Within HISS, interstitial hydrogen near the HfO<sub>2</sub>/Ge(001) heterointerface (3.8 Å into the amorphous HfO2 from interface 1, the upper (001) face of Ge against HfO2, bonded to 1 O at charge +1, bonded to 3 Hf at charge -1) (remark: one site in one model; one charge is only metastable; includes a wider rearrangement of the stack; its rebonding leaves an atom further out short of a bond; its depth differs with its charge; the same calculation in HSE06 missed its lab check) is found to have a transition level above valence band of Ge (+1/0) of 2.55 eV and a transition level above valence band of Ge (+1/-1) of 1.42 eV. Within DFT-r2SCAN, interstitial hydrogen near the GeO<sub>2</sub>/Ge(110) heterointerface (depth of 0.9 Å in amorphous GeO<sub>2</sub> from interface 2, 1 O neighbor(s) in charge state +1, 1 O neighbor(s) in charge state -1) (remark: one site in one model; one charge is only metastable; the H stays a proton, with its electrons on the stack's own atoms; the same calculation in HSE06 missed its lab check) is found to have a transition level above valence band of Ge (+1/0) of 0.54 eV.